Computed values

Q: What does r²SCAN+rVV10 give for La2Ir2I in P-6m2, hexagonal?
A: The energy of formation is -1.1 eV per atom.

Q: What does HSE06 with spin-orbit coupling give for LiPb2InS4 in C2/m?
A: The theoretical band gap is 1.2 eV.